{"formula": "diantimony pentoxide (Sb2O5)", "sg": "C2221, No. 20", "xc": "hybrid DFT (HSE06)", "calculated band gap Eg [eV]": 3.29, "measured": "Sb2O5 (phase not stated): band gap 3.0 eV (anodic passive film on the metal)"}
{"formula": "Cs4Ca3I10", "sg": "I4/mmm", "xc": "r2SCAN+rVV10", "bulk modulus [GPa]": 16}